crystal & system & method & remark & result \\
\hline
amorphous In-Ga-Zn-O (In:Ga:Zn = 3:2:1) & In atom (bonded to 6 O at 2.13 to 2.40 Å), defect-free, melt-quenched sample 7 & r²SCAN & such values missed their lab check, which had only other elements; a learned potential made the glass & quadrupole coupling C_Q of ¹¹⁵In 120 MHz; field-gradient asymmetry η 0.89 \\
amorphous ternary oxide containing indium and gallium in a mole ratio of 1 to 2 & In atom (bonded to 6 O; to 5 O without the defect; 3.99 Å from the defect) at an O vacancy holding one H (charge -1; as H on metal; the missing O was bonded to 3 In and 1 Ga; nearest metals Ga at 1.8 Å, In at 2.2 Å, In at 2.4 Å, In at 2.7 Å and Ga at 2.8 Å) & LAK on r2SCAN geometries & such values missed their lab check, which had only other elements; a learned potential made the glass; metals trap two of the electrons, and in HSE06 such forms are almost never as stable as charge +1; includes a lasting rearrangement of the glass & quadrupole coupling C_Q of ¹¹⁵In 76 MHz \\
amorphous In-Ga-Zn-O (In:Ga:Zn = 3:1:1) & In atom (bonded to 6 O; to 5 O without the defect; 2.70 Å from the defect) at interstitial H (charge -1; as a hydroxyl; nearest metals Zn at 2.5 Å, Ga at 2.7 Å, In at 2.7 Å, Zn at 2.7 Å and In at 2.9 Å) & r²SCAN & such values missed their lab check, which had only other elements; a learned potential made the glass; it may ionize in a larger cell; metals trap two of the electrons, and in HSE06 such forms are almost never as stable as charge +1 & quadrupole coupling C_Q of ¹¹⁵In 123 MHz; field-gradient asymmetry η 0.58 \\
amorphous In-Zn oxide (In:Zn = 2:1) & In atom (bonded to 5 O; 2.48 Å from the defect) at an O vacancy holding one H (charge -1; as H on metal; the missing O was bonded to 2 In and 2 Zn; nearest metals Zn at 2.1 Å, Zn at 2.2 Å, In at 2.5 Å, In at 2.5 Å and In at 3.2 Å) & LAK on r2SCAN geometries & such values missed their lab check, which had only other elements; a learned potential made the glass; the structure isn't a minimum in HSE06; it may ionize in a larger cell; metals trap two of the electrons, and in HSE06 such forms are almost never as stable as charge +1; includes a lasting rearrangement of the glass & quadrupole coupling C_Q of ¹¹⁵In 395 MHz \\
amorphous In-Ga-Zn-O (In:Ga:Zn = 4:1:1) & In atom (bonded to 6 O; 3.82 Å from the defect) at an O vacancy holding one H (charge -1; as H on metal; the missing O was bonded to 4 In; nearest metals In at 1.6 Å, In at 2.0 Å, In at 2.3 Å, In at 2.7 Å and In at 3.8 Å) & HSE06 on r2SCAN geometries & such values missed their lab check, which had only other elements; a learned potential made the glass; it may ionize in a larger cell; metals trap two of the electrons, and in HSE06 such forms are almost never as stable as charge +1; the sign means little, as η is near 1 & quadrupole coupling C_Q of ¹¹⁵In 202 MHz \\
amorphous ternary oxide containing indium and zinc in a mole ratio of 5 to 1 & In atom (with a share of the trapped electrons; neighbours O at 2.06, 2.13, 2.16 and 2.21 Å; nearest metal In at 3.02 Å; 2.19 Å from the defect) at an O vacancy (charge 0; the missing O was bonded to 3 In; nearest metals In at 1.8 Å, In at 1.9 Å, In at 2.2 Å, Zn at 3.4 Å and Zn at 3.5 Å) & HSE06 on r2SCAN geometries & such values missed their lab check, which had only other elements; a learned potential made the glass; it may ionize in a larger cell; includes a lasting rearrangement of the glass & quadrupole coupling C_Q of ¹¹⁵In 338 MHz; field-gradient asymmetry η 0.47 \\
amorphous ternary oxide containing indium and gallium in a mole ratio of 3 to 1 & In atom (bonded to 5 O at 2.09 to 2.28 Å), defect-free, melt-quenched sample 7 & HSE06 on r2SCAN geometries & such values missed their lab check, which had only other elements; a learned potential made the glass & quadrupole coupling C_Q of ¹¹⁵In -218 MHz \\
amorphous In-Ga oxide (In:Ga = 2:1) & In atom (bonded to 6 O at 2.06 to 2.46 Å), defect-free, quenched sample 7 & HSE06 on r2SCAN geometries & such values missed their lab check, which had only other elements; a learned potential made the glass; the sign means little, as η is near 1 & quadrupole coupling C_Q of ¹¹⁵In -223 MHz \\